compound  functional  shortest interatomic distance across the interface [Å]  interfacial dipole shift [eV]
film of cubic Ta3Al2C(110) on cubic CdS(110)  r²SCAN+rVV10  2.35  -0.17
Fm-3m Co(100) on P-3m1 Cs2PtC2(11-20)  r²SCAN+rVV10  2.14  2.56
film of tetragonal Hf3Te2(001) on trigonal Ag2BaS2(0001)  r²SCAN+rVV10  2.90  -0.51
film of orthorhombic HfSi(110) on hexagonal MoTe2(0001)  r²SCAN+rVV10  2.88  -0.40
film of hexagonal Mg(10-10) on TiO2(101) (I41/amd)  r²SCAN+rVV10  1.94  -1.30
film of hexagonal Pt2B(10-10) on cubic PbTiO3(100)  r²SCAN+rVV10  1.31  1.89
film of tetragonal Pt2Si(112) on tetragonal BaTiO3(110)  r²SCAN+rVV10  1.71  1.68
film of tetragonal ZrSiSe(001) on rhombohedral Bi2Se3(0001)  r²SCAN+rVV10  3.54  -0.06
Fm-3m Pd(100) on R3c Ag3AsS3(11-20)  r²SCAN+rVV10  2.25  0.05
Pm-3n V3Ge(100) on Fd-3m MgIn2S4(100)  r²SCAN+rVV10  2.29  -1.32
film of trigonal Ta2C(01-11) on cubic GaP(110)  r²SCAN+rVV10  2.18  0.26
film of hexagonal YSi2(10-11) on orthorhombic perovskite YScO3(100)  r²SCAN+rVV10  1.79  1.30
Fm-3m Au(111) on R-3m RbLuSe2(10-14)  r²SCAN+rVV10  2.64  1.69
film of tetragonal Y2BiO2(101) on monoclinic Ta2O5(100)  r²SCAN+rVV10  1.88  -2.38
film of hexagonal Hf5Al3N(10-10) on double perovskite Ca3WO6(010)  r²SCAN+rVV10  2.05  1.49
film of cubic Fe(110) on tetragonal CdSnAs2(110)  r²SCAN+rVV10  2.33  0.56